First-principles data

## amorphous 1:1:2 indium-gallium-zinc oxide, Zn atom (bonded to 4 O; 3.97 Å from the defect) at interstitial H (charge -1; as a hydroxyl; nearest metals Zn at 2.5 Å, Ga at 2.5 Å, Zn at 2.6 Å, Ga at 2.7 Å and Zn at 2.8 Å)
r²SCAN results
remark: such values missed their lab check; a learned potential made the glass; metals trap two of the electrons, and in HSE06 such forms are almost never as stable as charge +1; includes a lasting rearrangement of the glass
QCC C_Q for Zn-67: 12.8 MHz
EFG tensor asymmetry: 0.80

## amorphous 5:1:6 indium-gallium-zinc oxide, Zn atom (bonded to 4 O; 3.44 Å from the defect) at an O vacancy with one H 2.4 Å away (charge -1; as H on metal; the missing O was bonded to 1 In and 2 Zn; the metals nearest to the vacant site are Zn at 1.5 Å, Zn at 1.6 Å, In at 2.4 Å, Zn at 2.8 Å and Zn at 2.9 Å)
HSE06 on r²SCAN geometries results
remark: such values missed their lab check; a learned potential made the glass; it may ionize in a larger cell; metals trap two of the electrons, and in HSE06 such forms are almost never as stable as charge +1
QCC C_Q for Zn-67: 26.7 MHz

## amorphous indium zinc oxide with an atomic In:Zn ratio of 1:3, Zn atom (bonded to 4 O; 2.50 Å from the defect) at an O vacancy with one H 3.5 Å away (charge -1; as H on metal; the missing O was bonded to 1 In and 3 Zn; the metals nearest to the vacant site are Zn at 1.5 Å, Zn at 2.0 Å, Zn at 2.1 Å, In at 2.1 Å and In at 3.5 Å)
r²SCAN results
remark: such values missed their lab check; a learned potential made the glass; it may ionize in a larger cell; metals trap two of the electrons, and in HSE06 such forms are almost never as stable as charge +1; the sign means little, as η is near 1
QCC C_Q for Zn-67: 19.7 MHz
EFG tensor asymmetry: 0.91

## amorphous indium zinc oxide with an atomic In:Zn ratio of 1:2, Zn atom (bonded to 5 O; to 4 O without the defect; 2.72 Å from the defect) at interstitial H (charge -1; as a hydroxyl; nearest metals Zn at 2.5 Å, Zn at 2.7 Å, In at 2.8 Å, Zn at 2.8 Å and In at 3.1 Å)
LAK on r²SCAN geometries results
remark: such values missed their lab check; a learned potential made the glass; it may ionize in a larger cell; metals trap two of the electrons, and in HSE06 such forms are almost never as stable as charge +1; includes a lasting rearrangement of the glass
QCC C_Q for Zn-67: 24.3 MHz

## amorphous gallium zinc oxide with an atomic Ga:Zn ratio of 1:5, Zn atom (neighbours O at 1.91, 2.02 and 2.03 Å; H at 1.70 Å; nearest metal Zn at 2.79 Å; 1.7 Å from the defect) at an O vacancy holding two H (charge 0; as two H on metals; the missing O was bonded to 1 Ga and 3 Zn; nearest metals Ga at 1.8 Å, Zn at 2.0 Å, Zn at 2.7 Å, Zn at 2.8 Å and Zn at 3.1 Å)
LAK on r²SCAN geometries results
remark: such values missed their lab check; a learned potential made the glass
QCC C_Q for Zn-67: 18.6 MHz
EFG tensor asymmetry: 0.68

## amorphous 2:1:3 indium-gallium-zinc oxide, Zn atom (neighbours O at 1.89, 1.91 and 1.99 Å; H at 1.81 Å; nearest metal Ga at 2.96 Å; 1.8 Å from the defect) at an O vacancy holding one H (charge +1; as H on metal; the missing O was bonded to 2 In and 2 Zn; nearest metals Zn at 2.0 Å, In at 2.1 Å, In at 2.4 Å, Zn at 2.5 Å and Zn at 3.5 Å)
LAK on r²SCAN geometries results
remark: such values missed their lab check; a learned potential made the glass
QCC C_Q for Zn-67: 29.4 MHz
EFG tensor asymmetry: 0.82

## amorphous In-Ga-Zn oxide (In:Ga:Zn = 1:1:4), Zn atom (bonded to 4 O; to 5 O without the defect; 3.60 Å from the defect) at interstitial H (charge -1; as H on metal; nearest metals Zn at 1.6 Å, Zn at 1.7 Å, Ga at 3.0 Å, Ga at 3.1 Å and Zn at 3.6 Å)
LAK on r²SCAN geometries results
remark: such values missed their lab check; a learned potential made the glass; usually not the lowest form at this charge
QCC C_Q for Zn-67: 23.2 MHz

## amorphous gallium zinc oxide with an atomic Ga:Zn ratio of 2:1, Zn atom (bonded to 4 O; 2.21 Å from the defect) at an O vacancy (charge +2; the missing O was bonded to 2 Ga and 2 Zn; nearest metals Ga at 2.1 Å, Zn at 2.2 Å, Ga at 2.4 Å, Ga at 3.5 Å and Zn at 3.5 Å)
r²SCAN results
remark: such values missed their lab check; a learned potential made the glass; includes a lasting rearrangement of the glass
QCC C_Q for Zn-67: 29.6 MHz
EFG tensor asymmetry: 0.10

## amorphous gallium zinc oxide with an atomic Ga:Zn ratio of 5:1, Zn atom (bonded to 5 O; 3.14 Å from the defect) at an O vacancy (charge +2; the missing O was bonded to 3 Ga; nearest metals Ga at 2.2 Å, Ga at 2.5 Å, Ga at 2.6 Å, Ga at 3.1 Å and Zn at 3.1 Å)
LAK on r²SCAN geometries results
remark: such values missed their lab check; a learned potential made the glass
QCC C_Q for Zn-67: 9.6 MHz

## amorphous 1:4:1 indium-gallium-zinc oxide, Zn atom (bonded to 4 O at 1.95 to 2.08 Å), undefected host, quenched structure no. 3
r²SCAN with semicore states results
remark: such values missed their lab check; a learned potential made the glass; the sign means little, as η is near 1
QCC C_Q for Zn-67: 22.0 MHz

## amorphous InGaZnO4 (cooled at 3 K/ps), Zn atom (bonded to 3 O and 1 H; to 4 O without the defect; 1.79 Å from the defect) at an O vacancy holding one H (charge +1; as H on metal; the missing O was bonded to 1 In, 1 Ga and 1 Zn; nearest metals Ga at 1.9 Å, Zn at 1.9 Å, In at 2.2 Å, Ga at 3.5 Å and Ga at 3.5 Å)
LAK on r²SCAN geometries results
remark: such values missed their lab check; a learned potential made the glass
QCC C_Q for Zn-67: 18.6 MHz

## amorphous In-Zn oxide (In:Zn = 1:5), Zn atom (bonded to 4 O; 3.66 Å from the defect) at interstitial H (charge -1; as H on metal; nearest metals Zn at 1.6 Å, In at 1.9 Å, Zn at 2.2 Å, Zn at 3.1 Å and In at 3.2 Å)
r²SCAN results
remark: such values missed their lab check; a learned potential made the glass; usually not the lowest form at this charge; includes a lasting rearrangement of the glass
QCC C_Q for Zn-67: 25.0 MHz
EFG tensor asymmetry: 0.48